Calculations on SrPbSn$_{2}$O$_{6}$ (P4/mmm, No. 123) with SevenNet-0 (machine-learned potential) yield a frequency of the lowest Γ-point optical mode (negative values denote imaginary frequencies) of -92.21 cm⁻¹.